Calculated properties

## 5 MoOCl4 (g) + 8 SiH4 (g) → Mo5Si3 (s) + 5 SiCl4 (g) + 11 H2 (g) + 5 H2O (g)
CCSD(T) with measured sublimation enthalpies and rev-vdW-DF2's formation energy of the solid results
change in enthalpy on reaction, ΔH, at 298 K: -24.11 eV

## reaction of 5 Ti(C6H6)2 with 3 SiH4, both gaseous, to give solid Ti5Si3 plus 10 C6H6 and 6 H2 in the gas phase
CCSD(T) with measured sublimation enthalpies and rev-vdW-DF2's formation energy of the solid results
change in enthalpy on reaction, ΔH, at 298 K: -6.03 eV

## reaction Ru(CH2CHCHCH2)(PhEt)(g) + 4 CH3CH(CH3)OH(g) → Ru(s) + 4 CH3C(CH3)O(g) + 6 C2H4(g), PhEt: ethylbenzene
ωB97M(2) with measured sublimation enthalpies results
remark: the same calculation in ωB97M-V missed its lab check
change in enthalpy on reaction, ΔH, at 298 K: 4.12 eV

## reaction 2 NiCp(NO)(g) + 3/2 [AlCl3]2(g) + 15/2 H2(g) → Ni2Al3(s) + 2 CpH(g) + N2(g) + 9 HCl(g) + 2 H2O(g)
CCSD(T) with measured sublimation enthalpies and rev-vdW-DF2's formation energy of the solid results
change in enthalpy on reaction, ΔH, at 298 K: 3.00 eV

## the reaction Pt(CH2CHCH2)2(g) + H2O2(g) → Pt(s) + 2 CH2CCH2(g) + 2 H2O(g)
CCSD(T) with measured sublimation enthalpies results
change in enthalpy on reaction, ΔH, at 298 K: -2.03 eV

## the reaction 2 Ti(N(CH3)2)2Cl2(g) + 4 SiH2I2(g) → TiSi2(s) + TiCl4(g) + 2 SiI4(g) + 4 CH3NCH2(g) + 6 H2(g)
ωB97M-V with measured sublimation enthalpies and rev-vdW-DF2's formation energy of the solid results
remark: this method missed its lab check
change in enthalpy on reaction, ΔH, at 298 K: 4.48 eV

## reaction WO2Cl2(g) + 1/4 (CH3)3CNH2(g) → W(s) + CO2(g) + 2 HCl(g) + 1/4 NH3(g)
CCSD(T) with measured sublimation enthalpies results
change in enthalpy on reaction, ΔH, at 298 K: 1.62 eV

## reaction Mo(CH2CHCH2)Cp(CO)2(g) + 7 O2(g) → Mo(s) + 6 CO2(g) + 4 CO(g) + 5 H2(g)
CCSD(T) with measured sublimation enthalpies results
change in enthalpy on reaction, ΔH, at 298 K: -27.49 eV

## reaction Mo(PF3)6(g) + 4 SiHCl3(g) → MoSi2(s) + 2 SiCl4(g) + 6 PF3(g) + 4 HCl(g)
ωB97M-V with measured sublimation enthalpies and rev-vdW-DF2's formation energy of the solid results
remark: this method missed its lab check
change in enthalpy on reaction, ΔH, at 298 K: 3.86 eV

## the reaction Ni(tmeda)Cl2(g) + 2/7 O2(g) → Ni(s) + 6/7 tmeda(g) + 2/7 HCN(g) + 4/7 CO(g) + 2 HCl(g), tmeda: tetramethylethylenediamine
ωB97M-V with measured sublimation enthalpies results
remark: this method missed its lab check
change in enthalpy on reaction, ΔH, at 298 K: 1.01 eV

## reaction Zn(C2H5)2(g) + 1/3 [CuI]3(g) → Cu(s) + Zn(C2H5)I(g) + 1/2 C2H4(g) + 1/2 C2H6(g)
CCSD(T) with measured sublimation enthalpies results
change in enthalpy on reaction, ΔH, at 298 K: -0.64 eV

## the reaction NiCp2(g) + 3 SiH2I2(g) → NiSi2(s) + CpH(g) + 5/2 C2H4(g) + SiI2(g) + 2 I2(g)
ωB97M(2) with measured sublimation enthalpies and rev-vdW-DF2's formation energy of the solid results
remark: the same calculation in ωB97M-V missed its lab check
change in enthalpy on reaction, ΔH, at 298 K: 3.17 eV

## the reaction 9 Cu(dmap)2(g) + 15 [AlH(CH3)2]2(g) → Cu9Al4(s) + 18 Al(dmap)(CH3)2(g) + 8 Al(CH3)3(g) + 15 H2(g), dmap: 1-dimethylamino-2-propoxide
ωB97M(2) with measured sublimation enthalpies and rev-vdW-DF2's formation energy of the solid results
remark: the same calculation in ωB97M-V missed its lab check
change in enthalpy on reaction, ΔH, at 298 K: -36.47 eV

## reaction 2 Ni(dmap)2(g) + SiHCl3(g) + H2(g) → Ni2Si(s) + 2 Hdmap(g) + 2 CH3N(CH3)CH2C(CH3)O(g) + 3 HCl(g), Hdmap: 1-dimethylamino-2-propanol, dmap: 1-dimethylamino-2-propoxide
ωB97M-V with measured sublimation enthalpies and rev-vdW-DF2's formation energy of the solid results
remark: this method missed its lab check
change in enthalpy on reaction, ΔH, at 298 K: 0.45 eV

## reaction Ir(CH2CHCH2)(CO)3(g) + 19/4 O2(g) → Ir(s) + 6 CO2(g) + 2 H2(g) + 1/2 H2O(g)
ωB97M-V with measured sublimation enthalpies results
remark: this method missed its lab check
change in enthalpy on reaction, ΔH, at 298 K: -21.44 eV